Calculated properties

Compound  System  Theory  Remark  ⁶⁹Ga principal hyperfine coupling constant (smallest in magnitude) [MHz]  ⁶⁹Ga A-tensor eigenvalue of intermediate magnitude [MHz]  ⁶⁹Ga A-tensor eigenvalue of largest magnitude [MHz]
hexagonal gallium(III) nitride  Cu atom occupying a Ga lattice site (CuGa), charge -1, spin 1/2, about Cs symmetry, nucleus: Ga with 4 N at 1.90 to 1.96 Å, 3.17 Å from the atom with the most spin, mean of 2 alike  hybrid DFT (HSE06)  the isotropic part lacks core polarization  -4.90  -6.23  -6.78